Calculated properties

- Ba2PbB6O12 [R-3c]: r2SCAN+rVV10 net magnetization 0.00 μB/atom
- Th3Ga2 [P4/mbm]: DFT (r2SCAN) crystal density 10.20 g/cm^3, energy relative to competing phases 29 meV/atom, atomization energy per atom 5.16 eV/atom, total DOS at the Fermi energy 1.01 per eV per atom
- BiIn17Al6O36 [P1]: DFT (r2SCAN) ΔHf -2.16 eV/atom
- YZr2Sn [Cmcm]: DFT (r2SCAN) atomic volume 25.7 Å^3/atom
- PdGa [P213], (100) surface: RPBE adsorption energy of atomic carbon at the GGA-RPBE level 4.107 eV, E_ads of CH3 (RPBE) 1.06 eV, E_ads(C) − E_ads(CH3) (RPBE) 3.05 eV
- SrCuSF [P4/nmm]: r2SCAN+rVV10 net magnetization 0.00 μB/atom
- wurtzite HgSe [P63mc]: HSE06+D3 ΔHf -0.27 eV/atom; vs lab value: HgSe (sphalerite, F-43m): formation enthalpy = -58.6 kJ/mol, or -0.304 eV/atom
- Ti5VC6 (10-1) [C2/m]: DFT (r2SCAN) surface energy γ 1.64 J m-2